DFT-LDA predicts that Sn3PbS8 (R-3) (remark: doubtful: it includes the strain energy of another functional's geometry) has a mixing enthalpy with respect to Pa-3 PbS₂ and Pa-3 SnS₂ of -0.985 meV atom⁻¹.